hydroxylated monoclinic ZrO2(-111), with 4.5 bridging OH per nm², surface Zr atom (bonded to 6 O, and to O of the adsorbate; 1.2 Å below the adsorbate-free surface's top heavy atom) beside the adsorbed product of the step (O)2Zr(NEtMe)2* + H2O → (O)2Zr(NEtMe)(OH)* + HNEtMe (earlier: Zr(NEtMe)4 binds at O-H and loses NEtMe as HNEtMe, then the grafted group loses NEtMe as HNEtMe to another O-H), coverage 0.75 per nm² | HSE06 ΔSCF on r2SCAN+rVV10 geometries (remark: its lab check passed, but had no case like this; its calibration, in a metal, may not carry over; the product may have lower forms; less sure for a transition metal in a compound) | core-level Zr 3d5/2 binding energy (from the vacuum level of the adsorbate-free surface, calibrated to one measured line) 186.44 eV